Simulation summary

- NbTiMoCo in P4mm: GGA-PBEsol volume 14.6 Å³ per atom
- Ga2ZnSe2S2 in P-42m, No. 111, 2 + 2 superlattice: PET-OMAD-S (machine-learned potential) volume 21.8 Å³ per atom